Computed values

Mn2 O6 Zr1 [P$\bar{3}$1m], P = 10 GPa / HSE06 (remark: not the ground state; without LO-TO splitting) / maximum zone-center phonon frequency (no LO-TO splitting) 823 cm^-1
Cl2 S1 Sr2 [P$\bar{3}$m1], same cell size and shape as Ca$_2$SCl$_2$ / optB88-vdW / lowest Γ-point phonon frequency excluding acoustic modes (imaginary reported as negative) 94.18 cm^-1